First-principles data

r²SCAN run on 4H-silicon carbide (space group P6₃mc), Mg-on-Si substitution adjacent to a Mg-on-Si substitution (Mg_{Si}–Mg_{Si}), hexagonal and quasi-cubic Si sites, net spin 2 μB at charge 0 and 3 μB at charge -1, metastable configuration at charge 0 (remark: may be a broken-symmetry spin state; the spin is unsure; such barriers missed their lab check, and real ones can be far lower) finished: classical capture barrier from the configuration-coordinate curves (hole capture at charge -1) = 0.08 eV, Marcus capture barrier (hole capture at charge -1) = 0.04 eV
HISS run on monoclinic gallium oxide, H interstitial adjacent to a native O interstitial (Hᵢ–Oᵢ), spin magnetic moments of 0 and 1 μB in charge states +1 and 0, respectively (remark: a lower electronic state was found; one charge is never the lowest (negative U); one vibration describes it poorly; from an extrapolated curve; such barriers missed their lab check, and real ones can be far lower) finished: classical capture barrier from the configuration-coordinate curves (electron capture at charge +1) = 0.90 eV, Marcus capture barrier (electron capture at charge +1) = 0.57 eV
HSE run on cassiterite (tin dioxide), Zn-on-Sn substitution (Zn_{Sn}), spin magnetic moments of 3 and 2 μB in charge states +1 and 0, respectively (remark: the same atoms are lower as another defect; the carrier changes its orbital on the way; from an extrapolated curve; such barriers missed their lab check, and real ones can be far lower) finished: classical capture barrier from the configuration-coordinate curves (electron capture at charge +1) = 0.45 eV, classical capture barrier from the configuration-coordinate curves (hole capture at charge 0) = 0.07 eV
r²SCAN run on diamond cubic Si (space group Fd-3m), Au on Si's site next to interstitial Li, net spin 3 μB at charge +1 and 2 μB at charge 0 (remark: the spin is unsure; a lower electronic state was found; from an extrapolated curve; such barriers missed their lab check, and real ones can be far lower) finished: classical capture barrier from the configuration-coordinate curves (electron capture at charge +1) = 1.32 eV, classical capture barrier from the configuration-coordinate curves (hole capture at charge 0) = 0.00 eV
DD-r2SCAN run on gallium nitride, Ca-on-Ga substitution adjacent to a P-on-N substitution (Ca_{Ga}–P_{N}), M_tot = 1 μ_B at q = +2, M_tot = 0 μ_B at q = +1, metastable state at q = +2 (remark: it has rearranged away from the named sites; one charge is never the lowest (negative U); such barriers missed their lab check, and real ones can be far lower) finished: classical capture barrier from the configuration-coordinate curves (electron capture at charge +2) = 1.58 eV, classical capture barrier from the configuration-coordinate curves (hole capture at charge +1) = 0.05 eV, Marcus capture barrier (hole capture at charge +1) = 0.06 eV
HISS run on beta-silicon nitride (space group P6₃/m), B-on-Si substitution adjacent to a Si-on-N antisite defect (B_{Si}–Si_{N}), N site type: 3 × Si at mean 1.74 Å, spin polarization 1 μB at q = -1 and 0 μB at q = -2, metastable minimum used for q = -1 (remark: one charge is never the lowest (negative U); the same atoms are lower as another defect; such barriers missed their lab check, and real ones can be far lower) finished: classical capture barrier from the configuration-coordinate curves (electron capture at charge -1) = 0.74 eV, Marcus capture barrier (electron capture at charge -1) = 0.53 eV
HSE run on cuprous oxide (space group Pn3̄m), Mg-on-Cu substitution (Mg_{Cu}), spin magnetic moments of 0 and 1 μB in charge states +1 and 0, respectively (remark: it has rearranged away from the named sites; from an extrapolated curve; such barriers missed their lab check, and real ones can be far lower) finished: classical capture barrier from the configuration-coordinate curves (electron capture at charge +1) = 0.40 eV
DD-r2SCAN run on sinoite (disilicon dinitride oxide), Cu-on-Si substitution (Cu_{Si}), spin magnetic moments of 1 and 0 μB in charge states -2 and -3, respectively (remark: such barriers missed their lab check, and real ones can be far lower) finished: classical capture barrier from the configuration-coordinate curves (electron capture at charge -2) = 0.07 eV, Marcus capture barrier (electron capture at charge -2) = 0.04 eV
HSE run on corundum (alumina), oxygen divacancy (V_{O}–V_{O}), spin magnetic moments of 1 and 0 μB in charge states -1 and -2, respectively (remark: such barriers missed their lab check, and real ones can be far lower) finished: classical capture barrier from the configuration-coordinate curves (electron capture at charge -1) = 0.05 eV, Marcus capture barrier (electron capture at charge -1) = 0.05 eV
r²SCAN run on rutile (titanium dioxide), Hg-on-Ti substitution (Hg_{Ti}), spin magnetic moments of 1 and 0 μB in charge states +1 and 0, respectively (remark: one charge is never the lowest (negative U); depends on the cell's size; the host also self-traps holes; such barriers missed their lab check, and real ones can be far lower) finished: classical capture barrier from the configuration-coordinate curves (hole capture at charge 0) = 0.05 eV
DD-r2SCAN run on α-quartz germanium dioxide (space group P3₁21), N-on-O substitution (N_{O}), M_tot = 1 μ_B at q = +2, M_tot = 2 μ_B at q = +1, metastable state at q = +1 (remark: it has rearranged away from the named sites; the same atoms are lower as another defect; from an extrapolated curve; such barriers missed their lab check, and real ones can be far lower) finished: classical capture barrier from the configuration-coordinate curves (electron capture at charge +2) = 0.79 eV
DD-r2SCAN run on IGZO (space group P2/m), N-on-O substitution adjacent to a Zn-on-Ga antisite defect (N_{O}–Zn_{Ga}), cations ordered, O site, first shell of 2 Ga + 2 Zn with mean distance 1.99 Å, m_tot = 2 μB at q = +2 and 1 μB at q = +1, metastable (not lowest-energy) state at q = +2 (remark: one charge is never the lowest (negative U); from an extrapolated curve; such barriers missed their lab check, and real ones can be far lower) finished: classical capture barrier from the configuration-coordinate curves (hole capture at charge +1) = 0.04 eV
HSE run on monoclinic hafnium oxide, Ca-on-Hf substitution adjacent to a F interstitial (Ca_{Hf}–Fᵢ), M_tot = 1 μ_B at q = -2, M_tot = 0 μ_B at q = -3, metastable state at q = -2 (remark: one charge is never the lowest (negative U); the host also self-traps holes; from an extrapolated curve; such barriers missed their lab check, and real ones can be far lower) finished: classical capture barrier from the configuration-coordinate curves (hole capture at charge -3) = 0.03 eV, Marcus capture barrier (hole capture at charge -3) = 0.01 eV
DD-r2SCAN run on monoclinic ZrO2 (space group P21/c), vanadium (V, which isn't a vacancy) on Zr's site, net spin 0 μB at charge +1 and 1 μB at charge 0 (remark: the host also self-traps holes; such barriers missed their lab check, and real ones can be far lower) finished: classical capture barrier from the configuration-coordinate curves (hole capture at charge 0) = 0.31 eV, Marcus capture barrier (hole capture at charge 0) = 0.15 eV
HISS run on bixbyite indium oxide (space group Ia3̄), Ir-on-In substitution (Ir_{In}), on In bonded to 6 O at 2.18 Å on average, magnetization 2 μB per cell at charge +2 and 1 μB per cell at charge +1 (remark: from an extrapolated curve; such barriers missed their lab check, and real ones can be far lower) finished: classical capture barrier from the configuration-coordinate curves (electron capture at charge +2) = 0.37 eV
HSE run on HZO (space group Pc), N interstitial (Nᵢ), M_tot = 1 μ_B at q = +4, M_tot = 0 μ_B at q = +3, metastable state at q = +3 (remark: one charge is never the lowest (negative U); an unsure charge correction; the host also self-traps holes; such barriers missed their lab check, and real ones can be far lower) finished: classical capture barrier from the configuration-coordinate curves (hole capture at charge +3) = 0.19 eV
HISS run on wurtzite AlN (space group P63mc), Ir on Al's site, net spin 1 μB at charge +1 and 2 μB at charge 0 (remark: from an extrapolated curve; such barriers missed their lab check, and real ones can be far lower) finished: classical capture barrier from the configuration-coordinate curves (hole capture at charge 0) = 1.16 eV
DD-r2SCAN run on wurtzite beryllium oxide, F-on-O substitution (F_{O}), M_tot = 1 μ_B at q = -2, M_tot = 0 μ_B at q = -3, metastable state at q = -2 (remark: it has rearranged away from the named sites; one charge is never the lowest (negative U); one vibration describes it poorly; such barriers missed their lab check, and real ones can be far lower) finished: classical capture barrier from the configuration-coordinate curves (electron capture at charge -2) = 0.00 eV, Marcus capture barrier (electron capture at charge -2) = 0.00 eV
DD-r2SCAN run on BN (space group F-43m), interstitial B, net spin 0 μB at charge +1 and 1 μB at charge 0, in a metastable form at charge +1 (remark: the carrier changes its orbital on the way; one vibration describes it poorly; from an extrapolated curve; such barriers missed their lab check, and real ones can be far lower) finished: classical capture barrier from the configuration-coordinate curves (hole capture at charge 0) = 1.28 eV
HSE run on hexagonal La2O3 (space group P-3m1), Cu on La's site, net spin 1 μB at charge -1 and 0 μB at charge -2 (remark: it has rearranged away from the named sites; one vibration describes it poorly; such barriers missed their lab check, and real ones can be far lower) finished: classical capture barrier from the configuration-coordinate curves (electron capture at charge -1) = 0.10 eV, Marcus capture barrier (electron capture at charge -1) = 0.11 eV
r²SCAN run on gallium phosphide, P vacancy (V_{P}), spin magnetic moments of 1 and 0 μB in charge states -2 and -3, respectively (remark: one charge is never the lowest (negative U); the same atoms are lower as another defect; the carrier changes its orbital on the way; from an extrapolated curve; such barriers missed their lab check, and real ones can be far lower) finished: classical capture barrier from the configuration-coordinate curves (hole capture at charge -3) = 2.21 eV
r²SCAN run on HfSiO4 (space group I41/amd), N on O's site, net spin 1 μB at charge +4 and 2 μB at charge +3 (remark: it has rearranged away from the named sites; the same atoms are lower as another defect; one charge is never the lowest (negative U); the spin is unsure; one vibration describes it poorly; from an extrapolated curve; such barriers missed their lab check, and real ones can be far lower) finished: classical capture barrier from the configuration-coordinate curves (hole capture at charge +3) = 1.60 eV
r²SCAN run on cadmium telluride, Os-on-Cd substitution (Os_{Cd}), spin magnetic moments of 0 and 1 μB in charge states +2 and +1, respectively (remark: from an extrapolated curve; such barriers missed their lab check, and real ones can be far lower) finished: classical capture barrier from the configuration-coordinate curves (electron capture at charge +2) = 0.48 eV
HSE run on zinc oxide, Pb-on-Zn substitution (Pb_{Zn}), spin magnetic moments of 1 and 0 μB in charge states +1 and 0, respectively (remark: such barriers missed their lab check, and real ones can be far lower) finished: classical capture barrier from the configuration-coordinate curves (electron capture at charge +1) = 0.05 eV, Marcus capture barrier (electron capture at charge +1) = 0.03 eV, classical capture barrier from the configuration-coordinate curves (hole capture at charge 0) = 0.19 eV, Marcus capture barrier (hole capture at charge 0) = 0.19 eV
r²SCAN run on alpha-quartz SiO2 (space group P3221), vacancy of Si next to interstitial H, net spin 1 μB at charge -2 and 0 μB at charge -3, in a metastable form at charge -3 (remark: one charge is never the lowest (negative U); an unsure charge correction; one vibration describes it poorly; such barriers missed their lab check, and real ones can be far lower) finished: classical capture barrier from the configuration-coordinate curves (electron capture at charge -2) = 0.09 eV
r²SCAN run on diamond (carbon), Pd substitutional (Pd_{C}), spin magnetic moments of 3 and 2 μB in charge states -1 and -2, respectively (remark: one charge would lose its carrier to a band; the carrier changes its orbital on the way; such barriers missed their lab check, and real ones can be far lower) finished: classical capture barrier from the configuration-coordinate curves (electron capture at charge -1) = 0.25 eV, Marcus capture barrier (electron capture at charge -1) = 0.26 eV
HSE run on germanium, Al substitutional adjacent to an In substitutional (Al_{Ge}–In_{Ge}), spin magnetic moments of 0 and 1 μB in charge states 0 and -1, respectively (remark: the pair isn't bound at some charges; the carrier changes its orbital on the way; from an extrapolated curve; such barriers missed their lab check, and real ones can be far lower) finished: classical capture barrier from the configuration-coordinate curves (electron capture at charge 0) = 0.27 eV, classical capture barrier from the configuration-coordinate curves (hole capture at charge -1) = 0.00 eV
r²SCAN run on zinc-blende SiGe (space group F-43m), C on Si's site next to a vacancy of Ge, an ordered alloy, net spin 0 μB at charge 0 and 1 μB at charge -1 (remark: the same atoms are lower as another defect; the spin is unsure; may be a broken-symmetry spin state; the carrier changes its orbital on the way; from an extrapolated curve; such barriers missed their lab check, and real ones can be far lower) finished: classical capture barrier from the configuration-coordinate curves (electron capture at charge 0) = 0.11 eV, Marcus capture barrier (electron capture at charge 0) = 0.07 eV, Marcus capture barrier (hole capture at charge -1) = 0.00 eV
r²SCAN run on magnesium oxide, Hg-on-Mg substitution (Hg_{Mg}), spin magnetic moments of 1 and 0 μB in charge states +1 and 0, respectively (remark: from an extrapolated curve; such barriers missed their lab check, and real ones can be far lower) finished: classical capture barrier from the configuration-coordinate curves (hole capture at charge 0) = 0.04 eV, Marcus capture barrier (hole capture at charge 0) = 0.05 eV